First-principles data

We ran r²SCAN on RbNaIn2Te4 (I422) and found that its ΔHf is -0.81 eV atom⁻¹.